Computed values

Formula; Symmetry; Theory; Energy separation between the two highest valence bands [eV]
BeInAlS4; I-4; r2SCAN; 0.00
calcium hafnate; I4/mcm; r2SCAN; 0.00